Simulation summary

compound & system & method & remark & result \\
\hline
atomic H adsorbate on the Al termination of Al$_{3}$Ti(110) after preadsorption of C to an areal density of 11.4 atoms/nm² & 1.4 nm² cell & rev-vdW-DF2 & the surface itself rearranges; may include a further rebuilding of the surface & shortest H-Al distance (adsorbate H, surface Al) 1.77 Å \\
Si on C's site near the interface of nitrided SiO2 on the polar faces of 4H-SiC & 0.7 Å into the 4H-SiC from interface 1, the Si face, (0001), of 4H-SiC against nitrided SiO2, at a site bonded to 4 Si & DFT-HSE06 & one site in one model; a metastable level; includes a wider rearrangement of the stack; its rebonding leaves an atom further out short of a bond; not converged with the cell's size; this method missed its lab check & optical transition level for charge +4 → +3 above E$_{V}$ of 4H-SiC 1.09 eV; reorganization energy in the final charge state, q = +4 → +3 0.68 eV; optical transition level for charge +3 → +4 above E$_{V}$ of 4H-SiC -0.34 eV; reorganization energy in the final charge state, q = +3 → +4 0.74 eV; configuration coordinate displacement ΔQ for the +4/+3 transition 2.2 amu^½ Å \\
the gas-phase dissociative ionization e⁻ + Y(iPr)Cl2 → YCl2⁺ + iPr + 2 e⁻ & - & B2GP-PLYP-D3(BJ)//ωB97X-D3(BJ) & not checked against measurements & 0 K thermochemical threshold energy 9.17 eV \\
one Sn atom on free-standing pristine monolayer 1T-PtS2 & - & r2SCAN+rVV10 & this method missed its lab check; may not be converged; at its deepest site the atom has taken the place of one Pt, which it pushed off & binding energy at the most stable site, relative to the free atom (positive = bound) 2.28 eV; most favourable site energy per Sn atom relative to bulk Sn 1.11 eV \\